Computed values

## FeCo3Pd2 (10-10) surface (P-3m1, #164), 4.5 Å film
DFT-HSE06 results
computed energy gap: 0.0 eV

## ruthenium diselenide (C2/m, #12), isolated sheet, 3 layers
r2SCAN+D3(BJ) results
computed energy gap: 0.6 eV
experiment: bulk RuSe2 (Pa-3): optical gap = 1.0 eV (298 K)